Calculated properties

the formation of MoO* and N(CH3)2* from MoO(N(CH3)2)* on the (321)-oriented Mo surface was studied in harmonic transition-state theory on r2SCAN+rVV10//rev-vdW-DF2 (remark: the same calculation in rev-vdW-DF2 missed its lab check on barriers), where its log10 k_fwd (s⁻¹) at 200 °C equals 6.4, its log10 k_fwd (s⁻¹) at 300 °C equals 7.6, its log10 k_fwd (s⁻¹) at 400 °C equals 8.4 and its log10 of the reverse reaction rate per site in s⁻¹ at unit coverages and 300 °C equals 2.6.

the reaction RuO(EtCp)* → Ru(EtCp)* + O* on Ru(10-15) was studied in harmonic transition-state theory on r2SCAN+rVV10//rev-vdW-DF2 (remark: the same calculation in rev-vdW-DF2 missed its lab check on barriers), where its log10 k_fwd (s⁻¹) at 200 °C equals 6.1, its log10 k_fwd (s⁻¹) at 300 °C equals 7.3, its log10 k_fwd (s⁻¹) at 400 °C equals 8.3 and its log10 of the reverse reaction rate per site in s⁻¹ at unit coverages and 300 °C equals 0.4.

the reaction CH3C* + O* → CH2C* + OH* on the Ir(211) surface was studied in harmonic transition-state theory on r2SCAN+rVV10//rev-vdW-DF2 (remark: the same calculation in rev-vdW-DF2 missed its lab check on barriers), where its log10 of the forward rate constant in site⁻¹ s⁻¹ at 200 °C and unit coverages equals -0.2, its log10 of the forward rate constant in site⁻¹ s⁻¹ at 300 °C and unit coverages equals 2.0, its log10 of the forward rate constant in site⁻¹ s⁻¹ at 400 °C and unit coverages equals 3.5 and its log10 of the reverse reaction rate per site in s⁻¹ at unit coverages and 300 °C equals 2.5.